First-principles data

F (P63/m), at 4 GPa
functional: r2SCAN+D3(BJ)
remark: without LO-TO splitting
ω_max(Γ): 1042 cm⁻¹